We ran HSE06-D3//r2SCAN+rVV10 on Si2H6 adsorbed on Si(100)-(2×1), with one F on each dimer atom (coverage 0.85 per nm², reacted: split into SiH4 (unbound) and SiH2F (with F from the surface, on Si), 1 Si-Si and 1 Si-H bonds opened and 1 Si-H bond formed) (remark: not checked against measurements; other products may be lower) and found that its adsorption energy of the reacted state relative to the gas-phase molecule (negative if exothermic) is -0.88 eV.